According to HSE06-D3(BJ)//r2SCAN+rVV10, the reaction O-H* + SiMe2(NMe2)2 → O-SiMe2(NMe2)* + HNMe2 (first ligand exchange) on hydroxylated monoclinic HfO2(-111) surface with terminal and bridging OH densities of 2.3 and 2.3 nm⁻², respectively (lateral cell area of 1.31 nm²) (remark: r2SCAN+rVV10 missed its lab check on barriers; a higher saddle may lie on the way; a lower path may exist; other bonds change too; the barrier may be largely the molecule's release from another site) has an Eb,rev referenced to the adsorbed products of 1.42 eV. At the scalar-relativistic r2SCAN level, a pair of neutral Br and Cs atoms in vacuum (lowest electronic state obtained, classical binary collision, repulsive part of the potential only, energy in the centre-of-mass frame) (remark: not checked against measurements) shows a σm at 100 eV of 5.73 Å², a σm at 300 eV of 3.44 Å², a σm at 1000 eV of 1.84 Å² and a σm at 3000 eV of 0.958 Å². At the RPBE level, HfNi2Si2 (space group #139) (remark: not checked against measurements) shows an AFS (sum of spin-up and spin-down) of 30.4 Å⁻², a ⟨vF⟩ of 5.55 ×10⁵ m/s and a g(EF), electronic density of states per atom at the Fermi level of 0.511 states/(eV atom). According to LAK, N_O in orthorhombic Hf0.5Zr0.5O2 between TiN(111) electrodes with 5.6 extra O per nm² (in Hf0.5Zr0.5O2 (orthorhombic), d = 4.0 Å from the outer electrode plane at interface 1, bonded neighbors 2 Hf + 1 Zr, 6.3x10^13 cm^-2) (remark: one site in one model; the oxide holds a little charge at the Fermi level; only its sign was checked against measurements) has a change in the barrier to electrons at the gate electrode (positive when the effective work function goes up) of 0.20 eV. At the HSE06 level, interstitial Zn in diamond cubic Si (space group Fd-3m) (charge +1, spin 1/2, about Td symmetry, nucleus: Si with 4 Si at 2.35 to 2.36 Å, 9.73 Å from the atom with the most spin, mean of 12 alike) (remark: probably depends on the cell's size; the isotropic part lacks core polarization) shows a smallest-magnitude principal value of the ²⁹Si hyperfine tensor of -2.47 MHz, a ²⁹Si principal hyperfine coupling constant (intermediate in magnitude) of -2.59 MHz and a silicon-29 hyperfine interaction along the principal axis of strongest coupling of -3.38 MHz. According to r2SCAN ΔSCF on HSE06 geometries, an O atom (bonded to 1 Si at 1.63 Å and 1 Al at 1.73 Å with an angle of 161°; 3.3 Å from the defect's centre; 1.2 Å into the amorphous Al2O3 from the interface) at a Si dangling bond (backed by three Si) (charge -1; 0.2 Å into the Si from the interface) in a stack of Al2O3-on-silicon system with (001) substrate orientation (remark: atoms' shifts narrowly missed their lab check; one small model of the interface) has an O 1s binding energy shift relative to the average inside the defect-free amorphous Al2O3 of -1.57 eV. According to rev-vdW-DF2, atomic Zn adsorbed on Ir(111) has a minimum bond length from adsorbed-species zinc to surface iridium of 2.55 Å. At the ωB97M-V//r2SCAN+rVV10 level, the reaction O-SiH2(NEt2)* + O → O-SiH(NEt2)* + OH (hydrogen abstraction by a radical; following O-H* + SiH2(NEt2)2 → O-SiH2(NEt2)* + HNEt2; the grafted Si is bonded to one O of the surface) on α-cristobalite SiO2(101) with 4.9 single silanols per nm² (1.63 nm² cell) (remark: not checked against measurements; a lower path may exist; a spin crossing wasn't calculated; the path was followed in a higher electronic state; the saddle may be that of another motion) shows an activation energy with respect to the adsorbed reactant of 0.00 eV, an apparent activation energy (TS relative to the separated reactants) of -0.13 eV, an Eb,rev referenced to the adsorbed products of 6.37 eV and an overall kinetic barrier for reaction and desorption (largest cumulative climb between any state and a later one) of 6.21 eV. According to r2SCAN+rVV10, one NH3 molecule in Si40O40N18C10H14 model of amorphous SiOCN with 11 at.% hydrogen (at one cell's bottleneck, in a ring of 8 Si, 2 C, 1 N and 5 O atoms, centred 2.22 Å from the nearest atom of the undisturbed glass, closest contact H to N 1.91 Å, at the transition state) (remark: the glass is a bond-switching model) has a harmonic vibrational frequency of the guest's 7th highest mode with the glass atoms frozen of 550 1/cm, a harmonic vibrational frequency of the guest's 8th highest mode with the glass atoms frozen of 430 1/cm, a harmonic vibrational frequency of the guest's 9th highest mode with the glass atoms frozen of 330 1/cm, a harmonic vibrational frequency of the guest's 10th highest mode with the glass atoms frozen of 300 1/cm and a harmonic vibrational frequency of the guest's 11th highest mode with the glass atoms frozen of 200 1/cm. According to LAK ΔSCF on r2SCAN geometries, a Zn atom (neighbours O at 1.94, 2.01 and 2.03 Å; H at 1.67 Å; nearest metal In at 2.95 Å; 1.67 Å from the defect) at interstitial H (charge -1; as H on metal; nearest metals Zn at 1.7 Å, In at 2.0 Å, Ga at 2.7 Å, In at 3.2 Å and In at 3.3 Å) in a-InGaZnO (In:Ga:Zn = 2:1:1) (remark: not checked against measurements; a learned potential made the glass; usually not the lowest form at this charge; without the cell's charged background, about 0.2 eV higher per unit of positive charge) has a Zn 2p core-level binding energy shift relative to the Zn average in the defect-free film of -0.10 eV. At the r2SCAN level, wurtzite-type GaN with calcium substituted on 8.33% and hafnium on 8.33% of the cation sites (stress-free, Ga40Ca4Hf4N48 SQS supercell, one configuration) (remark: not checked against measurements) shows a static dielectric constant perpendicular to c at fixed strain of 10.37 and a static dielectric constant along c at fixed strain of 12.35. At the ωB97M-V//ωB97X-D3(BJ) level, the breakup of the free negative ion TiF2(NH2)⁻ into TiF(NH2) and F⁻ fragments (remark: not checked against measurements; a ground state's spin is unsure; spin-contaminated) shows a ΔE of dissociation at 0 K of 3.66 eV. According to B2GP-PLYP-D3(BJ)//ωB97X-D3(BJ), the reaction ScCl2I(g) → ScClI(g) + Cl(g) (remark: not checked against measurements) has a bond dissociation energy at 0 K of 5.22 eV. At the r2SCAN with semicore states level, an O atom (bonded to 2 In, 1 Ga and 1 Zn at 1.87 to 2.43 Å) in a-InGaZnO4 (low density, 5.53 g/cc) (no defects, quench #4) (remark: such values missed their lab check; a learned potential made the glass) shows a ¹⁷O quadrupole coupling constant (C_Q) of -2.72 MHz. At the LAK on r2SCAN geometries level, an O atom (bonded to 1 In and 3 Zn at 1.95 to 2.39 Å) in a-InGaZnO (In:Ga:Zn = 3:1:2) (no defects, quench #1) (remark: such values missed their lab check; a learned potential made the glass; the sign means little, as η is near 1) shows a ¹⁷O quadrupole coupling constant (C_Q) of -2.86 MHz. At the PBE0-D3(BJ)//ωB97X-D3(BJ) level, gaseous WH2F⁻ (quintet, anion of: fluorodihydridotungsten) shows a ΔE_elec(triplet − quintet) of 0.41 eV. At the LC-ωPBE-D3(BJ)/SMD//B3LYP-D4 with no outer waters level, the aqueous conversion of [Ba(C2H3O2)(H2O)7]⁺ (distorted dodecahedral, singlet, ligand bound by 1 carboxyl O) to [Ba(C2H3O2)(H2O)5]⁺ (pentagonal bipyramidal, singlet, ligand bound by 2 carboxyl O) (balanced by liquid water; ligand, in any protonation state: acetate) (remark: not checked against measurements) shows a change in standard Gibbs free energy at 25 °C of -11.7 kJ mol⁻¹. According to PBEsol (partly with r2SCAN force constants) + T-matrix and Boltzmann transport, a Cr_Ga center in wurtzite gallium(III) nitride (space group #186) (q = +1, S = 2/2, n_def = 1×10²⁰ cm⁻³, without phonon–carrier scattering, orientational average) (remark: the same calculation in r2SCAN missed its lab check on dopants that give free carriers; the defect's scattering is probably a little low; leaves out scattering by the defect's spin or reorientation; the change in the bonds probably reaches beyond the atoms calculated; from a small supercell, whose images affect the defect strongly) has a phonon thermal conductivity degradation (T = 300 K) of 21 % and a 300 K thermal resistivity rise due to defects of 1.2 m K/kW. According to RPBE ΔSCF on r2SCAN+rVV10 geometries, a surface Ni atom (bonded to 4 Si, and to 2 C of the adsorbate; 0.2 Å above the adsorbate-free surface's top heavy atom) beside intact adsorbed CoCp(CO)2 on bare (010) surface of NiSi (space group Pnma, b < a and b < c) (0.89 nm⁻² coverage) (remark: its lab check passed, but had no case like this; the thin slab distorts; the surface is metastable, as it has a lower form; partly dissociated, with a bond stretched by over 18%; a bond of the surface opens) has a nickel 2p3/2 core-electron binding energy shift (ΔCEBE) from the same level in the substrate of -0.62 eV. At the PBEsol ΔSCF on r2SCAN+rVV10 geometries level, an O atom (bonded to N, and to Ti of the surface) of intact adsorbed NO on pristine C54 TiSi2(001) (0.64 nm⁻² coverage) (remark: its lab check passed, but had no case like this; the thin slab distorts; the surface is metastable, as it has a lower form; at best metastable, as a reacted form is lower) shows an O 1s binding energy (referenced to the Fermi level, calibrated to one measured line) of 531.06 eV. According to ωB97M-V/SMD//B3LYP-D4 with 12 explicit outer waters, the aqueous [Co(C2O4)(OH)(H2O)3]⁻ ion (octahedral, quartet, ligand bound by 2 carboxyl O; ligand, in any protonation state: oxalate) has a combined IAO charge of all outer-sphere H2O molecules of -0.22 e. At the ωB97M-V//ωB97X-D3(BJ) level, the dipolar dissociation (DD) channel e⁻ + Mg(OH)2 → [OH]⁻ + [Mg(OH)]⁺ + e⁻ (gas phase) (remark: not checked against measurements) shows a thermochemical threshold at 0 K of 10.32 eV. According to r2SCAN+rVV10 on rev-vdW-DF2 geometries, an ordered monolayer of the carboxylic acid C19H38O2 (R-COOH → RCOO* + H*, R = octadecyl, H* on a surface anion) on clean anatase TiO2(101) surface (molecules packed at 2.58 per nm², 1 to a cell) (remark: this kind of calculation missed its lab check; such changes were mostly too negative) has a WF shift vs. uncoated substrate (flat-band vacuum-level step) of -1.08 eV. At the r2SCAN ΔSCF on r2SCAN+rVV10 geometries level, a C atom (bonded to H and 2 C; one of 2 alike) of gaseous bis(acetylacetonato)tin (Sn(acac)2) (isolated molecule) shows a binding energy Eb of the carbon 1s level with respect to the vacuum level on a scale anchored to one measured peak of 289.57 eV, a C 1s XPS peak shift in binding energy, referenced to C with 4 bonded H neighbours in CH4 vapour of -1.27 eV, an initial-state contribution to the carbon 1s chemical shift from carbon with 4 bonded hydrogen neighbours in CH4 vapour of 0.25 eV and a final-state term of ΔBE(C 1s) vs. gas-phase CH4 (reference C bonded to 4 H) of -1.52 eV.